Crystal  System  Method  Remark  Result
amorphous Ga-Zn oxide (Ga:Zn = 1:2)  O atom (bonded to 4 Zn; 3.11 Å from the defect) at an O vacancy (charge +2; the missing O was bonded to 2 Ga and 2 Zn; nearest metals Zn at 2.1 Å, Ga at 2.2 Å, Ga at 2.5 Å, Zn at 2.6 Å and Zn at 3.1 Å)  DFT (r2SCAN)  such values missed their lab check; a learned potential made the glass; includes a lasting rearrangement of the glass  C_Q (e²qQ/h) of ¹⁷O 1.93 MHz; EFG tensor asymmetry 0.32
indium gallium oxide (amorphous, 1 In per 5 Ga)  O atom (bonded to 3 Ga; 2.77 Å from the defect) at an O vacancy (charge 0; the missing O was bonded to 3 Ga; nearest metals Ga at 1.4 Å, Ga at 1.7 Å, Ga at 2.1 Å, Ga at 3.1 Å and Ga at 3.6 Å)  HSE06 on r2SCAN geometries  such values missed their lab check; a learned potential made the glass; the sign means little, as η is near 1  C_Q (e²qQ/h) of ¹⁷O -2.82 MHz
amorphous In-Zn oxide (In:Zn = 2:1)  O atom (bonded to 3 In at 2.05 to 2.21 Å), defect-free, quenched sample 3  DFT (r2SCAN)  such values missed their lab check; a learned potential made the glass  C_Q (e²qQ/h) of ¹⁷O 2.87 MHz; EFG tensor asymmetry 0.86
indium zinc oxide (amorphous, 5 In per 1 Zn)  O atom (bonded to 4 In; 2.88 Å from the defect) at an O vacancy holding two H (charge +2; as one H on metal and a hydroxyl; the missing O was bonded to 3 In; nearest metals In at 1.9 Å, In at 2.2 Å, In at 2.7 Å, In at 3.1 Å and In at 3.3 Å)  LAK on r2SCAN geometries  such values missed their lab check; a learned potential made the glass; the sign means little, as η is near 1  C_Q (e²qQ/h) of ¹⁷O -2.20 MHz
a-InGaZnO (In:Ga:Zn = 1:1:2)  O atom (bonded to 2 In, 1 Ga and 1 Zn; to 1 In, 1 Ga and 1 Zn without the defect; 2.98 Å from the defect) at an O vacancy holding one H (charge -1; as H on metal; the missing O was bonded to 1 In, 1 Ga and 2 Zn; nearest metals In at 1.6 Å, Ga at 1.6 Å, Zn at 2.5 Å, Ga at 2.9 Å and Zn at 2.9 Å)  DFT (r2SCAN)  such values missed their lab check; a learned potential made the glass; metals trap two of the electrons, and in HSE06 such forms are almost never as stable as charge +1  C_Q (e²qQ/h) of ¹⁷O 1.64 MHz; EFG tensor asymmetry 0.66
indium gallium oxide (amorphous, 2 In per 1 Ga)  O atom (bonded to 4 In; 3.40 Å from the defect) at interstitial H (charge +1; as a hydroxyl; nearest metals In at 2.3 Å, In at 2.5 Å, In at 2.8 Å, In at 2.8 Å and In at 2.8 Å)  HSE06 on r2SCAN geometries  such values missed their lab check; a learned potential made the glass  C_Q (e²qQ/h) of ¹⁷O -1.51 MHz
indium gallium oxide (amorphous, 3 In per 1 Ga)  O atom (bonded to 2 In and 1 Ga at 1.87 to 2.16 Å), defect-free, melt-quenched sample 8  HSE06 on r2SCAN geometries  such values missed their lab check; a learned potential made the glass  C_Q (e²qQ/h) of ¹⁷O 4.41 MHz
gallium zinc oxide (amorphous, 1 Ga per 1 Zn)  O atom (bonded to 3 Ga and 1 Zn; 2.87 Å from the defect) at interstitial H (charge +1; as a hydroxyl; nearest metals Zn at 2.2 Å, Zn at 2.5 Å, Ga at 2.7 Å, Zn at 2.7 Å and Ga at 2.8 Å)  DFT (r2SCAN)  such values missed their lab check; a learned potential made the glass; includes a lasting rearrangement of the glass  C_Q (e²qQ/h) of ¹⁷O 3.64 MHz; EFG tensor asymmetry 0.70
amorphous In-Zn oxide (In:Zn = 1:1)  O atom (bonded to 1 In and 3 Zn; 3.19 Å from the defect) at an O vacancy (charge 0; the missing O was bonded to 1 In and 2 Zn; nearest metals Zn at 1.4 Å, Zn at 1.7 Å, In at 1.9 Å, Zn at 3.4 Å and Zn at 3.5 Å)  DFT (r2SCAN)  such values missed their lab check; a learned potential made the glass  C_Q (e²qQ/h) of ¹⁷O -2.75 MHz; EFG tensor asymmetry 0.61
a-InGaZnO (In:Ga:Zn = 3:1:2)  O atom (bonded to 1 In, 1 Ga and 2 Zn; 2.91 Å from the defect) at interstitial H (charge -1; as a hydroxyl; nearest metals Ga at 2.4 Å, Ga at 2.5 Å, In at 2.6 Å, In at 2.7 Å and Zn at 3.2 Å)  HSE06 on r2SCAN geometries  such values missed their lab check; a learned potential made the glass; it may ionize in a larger cell; metals trap two of the electrons, and in HSE06 such forms are almost never as stable as charge +1; the sign means little, as η is near 1  C_Q (e²qQ/h) of ¹⁷O 3.51 MHz
amorphous In-Ga-Zn oxide (In:Ga:Zn = 1:4:1)  O atom (bonded to 2 Ga and 1 Zn; 2.66 Å from the defect) at an O vacancy holding one H (charge +1; as H on metal; the missing O was bonded to 1 In, 1 Ga and 1 Zn; nearest metals Ga at 1.9 Å, In at 2.1 Å, Zn at 2.2 Å, Ga at 3.5 Å and Zn at 3.6 Å)  HSE06 on r2SCAN geometries  such values missed their lab check; a learned potential made the glass  C_Q (e²qQ/h) of ¹⁷O 4.97 MHz
amorphous-phase Ga2O3  O atom (bonded to 3 Ga at 1.85 to 1.95 Å) (the 2nd highest in coupling of 3 such), defect-free, melt-quenched sample 6  DFT (r2SCAN)  such values missed their lab check; a learned potential made the glass  C_Q (e²qQ/h) of ¹⁷O 5.57 MHz; EFG tensor asymmetry 0.51
amorphous In-Ga-Zn oxide (In:Ga:Zn = 2:3:1)  O atom (bonded to 2 In and 1 Ga; 2.82 Å from the defect) at interstitial H (charge +1; as a hydroxyl; nearest metals Ga at 2.3 Å, In at 2.6 Å, In at 2.7 Å, In at 2.9 Å and In at 2.9 Å)  DFT (r2SCAN)  such values missed their lab check; a learned potential made the glass  C_Q (e²qQ/h) of ¹⁷O 5.32 MHz; EFG tensor asymmetry 0.59
gallium zinc oxide (amorphous, 5 Ga per 1 Zn)  O atom (bonded to 3 Ga; to 2 Ga without the defect; 3.09 Å from the defect) at an O vacancy with one H 2.0 Å away (charge -1; as H on metal; the missing O was bonded to 3 Ga; the metals nearest to the vacant site are Ga at 1.2 Å, Ga at 1.5 Å, Ga at 2.9 Å, Ga at 3.3 Å and Ga at 3.5 Å)  DFT (r2SCAN)  such values missed their lab check; a learned potential made the glass; metals trap two of the electrons; includes a lasting rearrangement of the glass  C_Q (e²qQ/h) of ¹⁷O 6.08 MHz; EFG tensor asymmetry 0.43
a-InGaZnO4 (low density, 4.75 g/cc)  O atom (bonded to 2 In and 1 Zn; 3.24 Å from the defect) at two interstitial H from a split H2 (charge 0; as one H on metal and a hydroxyl; the metals nearest to either H are In at 1.7 Å, Zn at 2.4 Å, Zn at 2.4 Å, In at 2.8 Å and Zn at 3.4 Å)  LAK on r2SCAN geometries  such values missed their lab check; a learned potential made the glass; the structure isn't a minimum in HSE06  C_Q (e²qQ/h) of ¹⁷O 4.18 MHz
a-InGaZnO (In:Ga:Zn = 1:3:6)  O atom (neighbours Zn at 1.85 Å (which has 3 O), Ga at 1.96 Å (5 O), Zn at 1.98 Å (4 O), Zn at 2.10 Å (4 O); 3.27 Å from the defect) at an O vacancy (charge 0; the missing O was bonded to 4 Zn; nearest metals Zn at 1.6 Å, Zn at 1.8 Å, Zn at 1.9 Å, Zn at 2.6 Å and Ga at 3.5 Å)  LAK on r2SCAN geometries  such values missed their lab check; a learned potential made the glass; the sign means little, as η is near 1  C_Q (e²qQ/h) of ¹⁷O 1.33 MHz; EFG tensor asymmetry 0.95